Computed values

compound & space group & system & functional & remark & result \\
\hline
amorphous In-Ga-Zn oxide (In:Ga:Zn = 1:3:6) & - & Zn atom (neighbours O at 1.93, 1.99, 2.00 and 2.24 Å; H at 1.70 Å; nearest metal Zn at 2.78 Å; 1.7 Å from the defect) at interstitial H (charge 0; as H on metal; nearest metals Zn at 1.7 Å, Zn at 1.7 Å, Zn at 2.6 Å, Zn at 3.3 Å and Ga at 3.4 Å) & r²SCAN & a learned potential made the glass; the structure isn't a minimum in HSE06; this form is never the stable one in HSE06 & Ns↑ − Ns↓ in the atom's PAW sphere -0.012 electrons; l = 1 projected spin population in the atom's PAW augmentation sphere -0.008 electrons; d spin density integrated over the atom's PAW sphere 0.080 electrons \\
bare Ru(0001) & - & Cl atom (in Cl3OW; bonded to W, and to Ru of the surface) of reacted WOCl4 (split into Cl3OW (on Ru) and Cl (on Ru)), coverage 0.99 per nm² & RPBE ΔSCF on r2SCAN+rVV10 geometries & its lab check passed, but had no case like this; other products may be lower & EB(Cl 2p3/2) (EF = 0, calibrated to one experimental line) 199.14 eV \\
MoClF5···Al(CH3)2F product complex formed by gas-phase ligand exchange between MoF6 and Al(CH3)2Cl & - & spin multiplicity 1 & PBE0-D3(BJ)//ωB97X-D3(BJ) & not checked against measurements & enthalpy change from the free reactants at 298 K -46.7 kJ/mol \\
the reaction NH3* + Cl* → NH2* + HCl* on Si-terminated C49-TiSi2(021) (axes a < c < b) & - & - & RPBE//rev-vdW-DF2 & - & reaction barrier referenced to the separately adsorbed reactants 0.91 eV \\
GaInO4Zn & R3m, rhombohedral & Fe atom occupying a Zn lattice site, ordered configuration, +2 charge state, 4 unpaired spins, carrier scattering excluded, defect density 1e20 cm⁻³ & PBEsol (partly with r2SCAN force constants) + T-matrix and Boltzmann transport & the same calculation in r2SCAN missed its lab check on dopants that give free carriers; the defect's scattering is probably a little low; leaves out scattering by the defect's spin or reorientation; the real, disordered material conducts heat much less well & average phonon-defect relaxation rate 1/τ at 0.5 THz, force-constant change only 0.038 ns⁻¹; average phonon-defect relaxation rate 1/τ at 1 THz, force-constant change only 0.54 ns⁻¹; average phonon-defect relaxation rate 1/τ at 1.5 THz, force-constant change only 4.5 ns⁻¹; average phonon-defect relaxation rate 1/τ at 2 THz, force-constant change only 120 ns⁻¹; average phonon-defect relaxation rate 1/τ at 3 THz, force-constant change only 41 ns⁻¹; average phonon-defect relaxation rate 1/τ at 4 THz, force-constant change only 57 ns⁻¹ \\
CCHCHCHCC(ads) → CCHCHCHC(ads) + C(ads) on Rh(111) & - & - & harmonic transition-state theory on r2SCAN+rVV10//rev-vdW-DF2 & the same calculation in rev-vdW-DF2 missed its lab check on barriers; the slab's lower magnetic state isn't used & log10(k1/s⁻¹), forward step, T = 200 °C 4.9; log10(k1/s⁻¹), forward step, T = 300 °C 6.3; log10(k1/s⁻¹), forward step, T = 400 °C 7.3; base-10 logarithm of the per-site reverse rate constant in s⁻¹ at 300 °C and unit coverages 0.2 \\
hexagonal La2O3 & P-3m1, trigonal & defect pair of a vacancy on the La sublattice and a Mg atom occupying a La lattice site, lowest-energy state along the hop path & r²SCAN & the pair may not be bound; a rival form or path lies close; not checked against measurements & P_min (q = -4, EF at VBM), lowest principal value of the elastic dipole tensor Pij (P > 0 for expansion) -0.6 eV; second-largest principal value of the elastic dipole tensor Pij at q = -4 with the Fermi level at the valence band edge (positive sign for expansion) 3.8 eV; most positive principal value of the elastic dipole tensor for charge state -4, Fermi level pinned at the VBM (positive for an expansive defect) 6.1 eV \\
gaseous AlCl(PH3) & - & name: chloro(phosphine)aluminium & PBE0-D3(BJ)//ωB97X-D3(BJ) & not checked against measurements & vertical IP 8.25 eV; adiabatic IP 7.43 eV; adiabatic electron affinity Eea 0.40 eV; VDE (anion) 0.69 eV \\
bare (100)-oriented silicon surface with asymmetric dimers in a primitive (2×2) pattern & - & adsorbed product of the step SiMe3(NMe2) → SiMe3* + NMe2*, surface coverage 0.85 nm⁻² & r2SCAN on r2SCAN+rVV10 geometries & the product may have lower forms & adsorption-induced vacuum level shift ΔE_vac (relative to the surface without adsorbate) -0.74 eV \\
Co & P6_3/mmc, hexagonal & randomly distributed substitutional P on Co sites, 6.2 for every 100 sites of the host lattice, starting from ferromagnetic order & GGA-PBEsol & - & minimum P–P nearest-neighbor distance 2.64 Å; minimum interatomic distance r_min for P-Co pairs 2.23 Å; minimum Co–Co nearest-neighbor distance 2.31 Å \\
gas-phase reaction Zn(OEt)2 → ZnH(OEt) + MeCHO & - & - & PBE0-D3(BJ) & not checked against measurements & one-step enthalpy of the transition state relative to the reactants at 298 K 139.9 kJ/mol; entropy change from reactants to transition state at 298 K and 1 bar, one step -8 J/(mol K) \\
amorphous Al2O3 surface bearing 7.2 OH groups per nm² & - & reaction O-H* + Mo(PhEt)2 → O-Mo(PhEt)(PhEt·H)* (Mo(PhEt)2 = bis(ethylbenzene)molybdenum) at a full inhibitor layer of aniline (bound by aniline + OH* → C6H6N* + H2O; 4.5 per nm²), A = 1.11 nm², P = 10 Pa & transition-state theory on optB88-vdW//r2SCAN+rVV10 & not checked against measurements; a structure isn't fully relaxed; a surface atom is drawn up, over an unknown barrier; crowded by its periodic images; from a constrained structure, not a true saddle; one patch of a glass that a learned potential made; the slab has a lower form; with estimated vibrations & log10 of the first-order rate constant for reaction of the adsorbed species, in s⁻¹, at 250 °C -78.5 \\